First-principles data

clean Cu(100) surface, reaction Hf(NMe2)4 → Hf(NMe2)3* + NMe2* (Hf(NMe2)4 = tetrakis(dimethylamido)hafnium) at a full inhibitor layer of aniline (bound by aniline → C6H6N* + ½ H2; 3.9 per nm²), less one molecule per cell,, 1.01 nm² surface unit cell by r2SCAN+rVV10 (remark: not checked against measurements) -> transition-state level, with the zero of energy at the separated reactants 0.43 eV, activation barrier from the adsorbed state 1.51 eV, reaction energy from the separated reactants to the adsorbed products 0.10 eV
a-HfO2 with a surface OH coverage of 6.7 per nm², reaction Ge2H6 → GeH2(GeH3)* + H*, 1.19 nm² surface unit cell, gas-phase pressure of 10 Pa by transition-state theory on ωB97M-V//r2SCAN+rVV10 (remark: r2SCAN+rVV10 missed its lab check on sticking probabilities; one patch of a glass that a learned potential made; other bonds change too; the product can fall back, so it assumes a further step that takes 1 s; the product is barely a minimum; with estimated vibrations) -> log10 of the site-normalized net reaction rate in s⁻¹ at 150 °C, with competing channels neglected -22.0, log10 of the site-normalized net reaction rate in s⁻¹ at 250 °C, with competing channels neglected -20.3, log10 of the site-normalized net reaction rate in s⁻¹ at 350 °C, with competing channels neglected -19.1, log10 of the site-normalized net reaction rate in s⁻¹ at 450 °C, with competing channels neglected -18.3
a-SiO2 with a surface OH coverage of 4.1 per nm², reaction Co(CO)3(NO) → Co(CO)2(NO)* + CO at a full inhibitor layer of (dimethylamino)trimethylsilane (bound by SiMe3(NMe2) + H* → SiC3H9* + C2H7N; 2.8 per nm²), 1.45 nm² surface unit cell, gas-phase pressure of 10 Pa by transition-state theory on rev-vdW-DF2//r2SCAN+rVV10 (remark: not checked against measurements; one patch of a glass that a learned potential made; the slab has a lower form; with estimated vibrations) -> Arrhenius parameter Ea for the rate constant from the adsorbed state at 250 °C 1.61 eV, lg(k/s⁻¹) for the reaction starting from the adsorbed state, 250 °C -2.0, lg(k_rev/s⁻¹), T = 250 °C 11.5, log10 of the reaction probability at 250 °C -16.3
amorphous MoO3 with 4.1 OH per nm² (a model of molybdenum's native oxide), reaction [C6H6N]* + Ru(EtCp)2 → EtCp* + [C6H6N]Ru(EtCp) (Ru(EtCp)2 = bis(ethylcyclopentadienyl)ruthenium) at a full inhibitor layer of aniline (bound by aniline + OH* → C6H6N* + H2O; 2.7 per nm²), 1.46 nm² cell by rev-vdW-DF2//r2SCAN+rVV10 (remark: not checked against measurements; one patch of a glass that a learned potential made) -> reaction energy from the separated reactants to the adsorbed products 1.07 eV, reaction energy including product desorption, relative to the separated reactants 2.53 eV
hydroxylated rutile SnO2(110), with 4.7 terminal OH and 4.7 bridging OH per nm², reaction O-[C3H9Si]* + Ru(EtCp)2 → O-Ru(EtCp)* + [C3H9Si]EtCp (Ru(EtCp)2 = bis(ethylcyclopentadienyl)ruthenium) at a full inhibitor layer of (dimethylamino)trimethylsilane (bound by SiMe3(NMe2) + H* → SiC3H9* + C2H7N; 2.3 per nm²), less one molecule per cell,, 1.29 nm² surface unit cell by r2SCAN+rVV10 (remark: not checked against measurements; a product has no bond to the surface, and might desorb; may be too low, as electrons probably enter the slab's coarsely sampled conduction band; other bonds change too; sensitive to the slab's thickness) -> reaction energy including product desorption, relative to the separated reactants 4.63 eV
a-Al2O3 with a surface OH coverage of 7.2 per nm², reaction O-H* + MoO2(acac)2 → O-MoO2(acac)* + Hacac (MoO2(acac)2 = bis(acetylacetonato)dioxomolybdenum) at a full inhibitor layer of acetylacetone (enol) (bound by Hacac + OH* → C5H7O2* + H2O; 3.6 per nm²), 1.11 nm² surface unit cell, gas-phase pressure of 10 Pa by transition-state theory on optB88-vdW//r2SCAN+rVV10 (remark: not checked against measurements; crowded by its periodic images; one patch of a glass that a learned potential made; the slab has a lower form; with estimated vibrations) -> log10 of the site-normalized net reaction rate in s⁻¹ at 150 °C, with competing channels neglected -21.1, log10 of the site-normalized net reaction rate in s⁻¹ at 250 °C, with competing channels neglected -18.0, log10 of the site-normalized net reaction rate in s⁻¹ at 350 °C, with competing channels neglected -15.8
bare W(110), reaction MoO2Cl2 → MoOCl2* + O* at a full inhibitor layer of butanethiol (bound by BuSH → C4H9S* + ½ H2; 6.1 per nm²), less one molecule per cell,, 1.48 nm² cell, gas at 10 Pa by transition-state theory on r2SCAN+rVV10 (remark: not checked against measurements; from a constrained structure, not a true saddle; the adsorbed precursor is ionized, so this holds only at about one per cell; the rate leaves out the wait in a deeper state, so may be far too fast; the reference layer relaxed to a lower form; the top may be a constrained point on the way into the layer; with estimated vibrations) -> log10 of the site-normalized net reaction rate in s⁻¹ at 250 °C, with competing channels neglected 4.2, log10 of the site-normalized net reaction rate in s⁻¹ at 400 °C, with competing channels neglected 4.1, log10 of the site-normalized net reaction rate in s⁻¹ at 550 °C, with competing channels neglected 4.0
clean Ru(0001) surface, reaction [C8H17S]* + HfCl4 → Cl* + [C8H17S]HfCl3 at a full inhibitor layer of 1-octanethiol (bound by OctSH → C8H17S* + ½ H2; 5.7 per nm²), less one molecule per cell,, 1.57 nm² surface unit cell by r2SCAN+rVV10 (remark: not checked against measurements; from a constrained structure, not a true saddle; the products lie above the transition state; the reference layer relaxed to a lower form; the top may be a constrained point on the way into the layer) -> transition-state level, with the zero of energy at the separated reactants 0.66 eV
amorphous Si3N4 with 4.3 NH2 and 4.3 NH per 100 Å² of surface, reaction N-H* + Hf(NMe2)4 → N-Hf(NMe2)3* + HNMe2 (Hf(NMe2)4 = tetrakis(dimethylamido)hafnium) at a full inhibitor layer of benzoic acid (bound by PhCOOH + NH2* → C7H5O2* + NH3; 4.3 per nm²), 1.16 nm² surface unit cell by HSE06-D3(BJ)//r2SCAN+rVV10 (remark: not checked against measurements; from a constrained structure, not a true saddle; its edge-sharing tetrahedra may be unusually reactive; one patch of a glass that a learned potential made; the slab has a lower form) -> transition-state level, with the zero of energy at the separated reactants 7.76 eV, activation barrier from the adsorbed state 8.56 eV, increase in TS energy caused by the inhibitor, relative to the uninhibited surface, each at its best site 8.69 eV
clean TiN (100) facet, Mo(CO)6 adsorbed on a full inhibitor layer of pyridine (bound by pyridine → C5H4N* + ½ H2; 4.5 per nm²), less one molecule per cell,, 1.78 nm² surface unit cell by transition-state theory on optB88-vdW//r2SCAN+rVV10 (remark: not checked against measurements; its electronic state is in doubt; with estimated vibrations) -> Arrhenius activation energy Ea,des for desorption of the intact molecule, T = 250 °C 0.55 eV, decadic logarithm of the molecular desorption rate constant in s⁻¹ at 150 °C 9.8, decadic logarithm of the molecular desorption rate constant in s⁻¹ at 250 °C 11.1, decadic logarithm of the molecular desorption rate constant in s⁻¹ at 350 °C 11.9
clean NiSi(010) facet (space group No. 62 in the Pnma setting, shortest lattice vector b), reaction C5H14NSi* → CH2* + C4H12NSi* at a full inhibitor layer of (dimethylamino)trimethylsilane (bound by SiMe3(NMe2) → SiC5H14N* + ½ H2; 0.9 per nm²), 1.13 nm² surface unit cell by rev-vdW-DF2//r2SCAN+rVV10 (remark: r2SCAN+rVV10 missed its lab check on layers' densities and losses; the slab has a lower form) -> energy barrier 1.86 eV
Si0.5Ge0.5(100), with OH on each dimer's Si and H on its Ge, on alternate sides of the row, reaction O-[C3H9Si]* + MoCl5 → O-MoCl4* + [C3H9Si]Cl at a full inhibitor layer of (dimethylamino)trimethylsilane (bound by SiMe3(NMe2) + H* → SiC3H9* + C2H7N; 3.3 per nm²), less one molecule per cell,, 1.22 nm² cell, gas at 10 Pa by transition-state theory on optB88-vdW//r2SCAN+rVV10 (remark: not checked against measurements; an electron may have moved between the precursor and the surface; one random arrangement of the alloy; with estimated vibrations) -> lg(k/s⁻¹) for the reaction starting from the adsorbed state, 400 °C -5.7
clean Pt(111) surface, MoCl5 adsorbed on a full inhibitor layer of butanethiol (bound by BuSH → C4H9S* + ½ H2; 5.4 per nm²), less one molecule per cell,, 1.67 nm² surface unit cell, gas-phase pressure of 10 Pa by transition-state theory on r2SCAN+rVV10 (remark: not checked against measurements; the inhibitors move aside, over an unknown barrier; with estimated vibrations) -> log₁₀ of the equilibrium fractional surface coverage of the undissociated molecule at 400 °C, reactions excluded -1.8
a-Ta2O5 (4.7 OH nm⁻²) bearing Mo(cht)(CO)2* from Mo(cht)(CO)3 → Mo(cht)(CO)2* + CO, reaction Mo(cht)(CO)2* + H2 → Mo(cht)(CO)2(H2) (which leaves the surface), 1.27 nm² surface unit cell, gas-phase pressure of 10 Pa by transition-state theory on r2SCAN+rVV10 (remark: not checked against measurements; one patch of a glass that a learned potential made; the slab has a lower form) -> log10 of the site-normalized net reaction rate in s⁻¹ at 150 °C, with competing channels neglected -9.0, log10 of the site-normalized net reaction rate in s⁻¹ at 250 °C, with competing channels neglected -5.4, log10 of the site-normalized net reaction rate in s⁻¹ at 350 °C, with competing channels neglected -3.2, log10 of the site-normalized net reaction rate in s⁻¹ at 450 °C, with competing channels neglected -1.8